Simulation summary

Ru2PtNiGe4 (#6), +1% [100] uniaxial strain; AM05; calculated band gap 0.0 eV